Computed values

formula, symmetry, system, theory, result, lab value
InGa3Al2N6, P-4m2, +3% biaxial strain in the (001) plane, PBE, unit cell dimension a 3.334 Å; lattice constant c 13.29 Å; density 5.195 g/cm^3; ⟨d_NN⟩ 1.979 Å; shortest center-to-vertex distance in the Ga coordination polyhedron 1.989 Å; maximum first-shell Ga–neighbour separation r_max 2.001 Å, -
InVTe3, P3m1, -, PBE+D3(BJ), unit cell dimension a 4.110 Å; lattice constant c 10.04 Å; density 6.202 g/cm^3; ⟨d_NN⟩ 2.768 Å; shortest center-to-vertex distance in the Te coordination polyhedron 2.750 Å; maximum first-shell Te–neighbour separation r_max 2.796 Å, -
In4Ga2PAs5, C2, -, PBEsol, unit cell dimension a 5.898 Å; lattice parameter b 17.82 Å; lattice constant c 5.899 Å; density 5.379 g/cm^3; ⟨d_NN⟩ 2.522 Å; β (conventional cell) 90.16 degrees, -
Na6PBi, R-3m, biaxially strained by +1.2% in the (0001) plane, PBEsol, unit cell dimension a 5.219 Å; lattice constant c 25.15 Å; density 3.173 g/cm^3; ⟨d_NN⟩ 3.035 Å; shortest center-to-vertex distance in the Na coordination polyhedron 2.867 Å; maximum first-shell Na–neighbour separation r_max 3.800 Å, -
TaNb2C3, P-3m1, biaxially strained by +0.8% in the (0001) plane, PBE, unit cell dimension a 3.190 Å; lattice constant c 7.716 Å; density 9.838 g/cm^3; ⟨d_NN⟩ 2.240 Å; shortest center-to-vertex distance in the Nb coordination polyhedron 2.241 Å; maximum first-shell Nb–neighbour separation r_max 2.259 Å, -
scheelite-type NaO4I, -, -, PBE, unit cell dimension a 5.433 Å; lattice constant c 12.21 Å; density 3.942 g/cm^3; ⟨d_NN⟩ 1.932 Å, "a = 5.32, c = 11.93 Å (scheelite type), density = 4.174 g/cm³ (H0_4, tetragonal)"
ordered CdSe0.5Te0.5, R3m, biaxially strained by -2.4% in the (0001) plane, PBE, unit cell dimension a 4.424 Å; lattice constant c 22.63 Å; density 5.602 g/cm^3; ⟨d_NN⟩ 2.710 Å; shortest center-to-vertex distance in the Cd coordination polyhedron 2.669 Å; maximum first-shell Cd–neighbour separation r_max 2.853 Å, -
TiTaAl4, Amm2, -, PBEsol, unit cell dimension a 3.969 Å; lattice parameter b 3.898 Å; lattice constant c 12.14 Å; density 5.952 g/cm^3; ⟨d_NN⟩ 2.708 Å; shortest center-to-vertex distance in the Ta coordination polyhedron 2.725 Å, -
InAl2P3, P3m1, -, PBE, unit cell dimension a 3.995 Å; lattice constant c 9.807 Å; density 3.205 g/cm^3; ⟨d_NN⟩ 2.407 Å, -
Cu2PBr, P-6m2, at 4 GPa, PBE+D3(BJ), unit cell dimension a 3.881 Å; lattice constant c 17.16 Å; density 5.298 g/cm^3; ⟨d_NN⟩ 2.279 Å; shortest center-to-vertex distance in the Cu coordination polyhedron 2.241 Å; maximum first-shell Cu–neighbour separation r_max 2.530 Å, -
cubic perovskite BaTiO3, -, -, PBE, unit cell dimension a 4.033 Å; density 5.902 g/cm^3; ⟨d_NN⟩ 2.184 Å; shortest center-to-vertex distance in the Ba coordination polyhedron 2.852 Å; maximum first-shell Ba–neighbour separation r_max 2.852 Å, "a = 3.996 Å (cubic perovskite), density = 6.02 g/cm³ (cubic)"
GaAlWO6, P-421m, biaxially strained by +0.5% in the (001) plane, PBE, unit cell dimension a 4.610 Å; lattice constant c 8.826 Å; density 6.665 g/cm^3; ⟨d_NN⟩ 1.920 Å; shortest center-to-vertex distance in the Ga coordination polyhedron 1.988 Å; maximum first-shell Ga–neighbour separation r_max 2.033 Å, -
W2MoS3Se3, -, ultrathin sheet, PBE, unit cell dimension a 3.255 Å; lattice parameter b 16.88 Å; ⟨d_NN⟩ 2.455 Å; separation of the outermost nuclei along the surface normal 3.438 Å, -
beta-SnTe, -, -, PBEsol, unit cell dimension a 6.287 Å; density 6.585 g/cm^3; ⟨d_NN⟩ 3.143 Å; shortest center-to-vertex distance in the Sn coordination polyhedron 3.143 Å; maximum first-shell Sn–neighbour separation r_max 3.143 Å, "a = 6.303 Å (rock salt, 300 K), density = 6.45 g/cm³ (298 K)"
Cu2ZnSnSe4, I-42m, biaxially strained by +1.5% in the (001) plane, PBE, unit cell dimension a 5.851 Å; lattice constant c 11.30 Å; density 5.382 g/cm^3; ⟨d_NN⟩ 2.473 Å; shortest center-to-vertex distance in the Zn coordination polyhedron 2.518 Å; maximum first-shell Zn–neighbour separation r_max 2.518 Å, "unstrained Cu2ZnSnSe4 (stannite, I-42m): a = 5.681, c = 11.34 Å (300 K), density = 5.67 g/cm³ (298 K)"
SnSiGeO6, P1, biaxially strained by +1.6% in the (010) plane, PBEsol, unit cell dimension a 4.972 Å; lattice parameter b 5.139 Å; lattice constant c 5.864 Å; density 3.978 g/cm^3; ⟨d_NN⟩ 1.708 Å; shortest center-to-vertex distance in the Sn coordination polyhedron 1.944 Å, -